At the optB88-vdW//r2SCAN+rVV10 level, the reaction O-H* + Ru(EtCp)(dmpd) → O-Ru(EtCp)* + Hdmpd (Ru(EtCp)(dmpd) = (2,4-dimethylpentadienyl)(ethylcyclopentadienyl)ruthenium) at a full inhibitor layer of (dimethylamino)trimethylsilane (bound by SiMe3(NMe2) + H* → SiC3H9* + C2H7N; 2.8 per nm²), less one molecule per cell, on OH-terminated amorphous SiO₂ (4.1 OH nm⁻²) (surface cell area 1.45 nm²) (remark: not checked against measurements; one patch of a glass that a learned potential made; the slab has a lower form; the top may be a constrained point on the way into the layer) shows a transition-state energy relative to the separated reactants of 0.79 eV and a shift of the transition-state energy by the inhibitor, inhibited less uninhibited surface, each at its best site of 1.62 eV.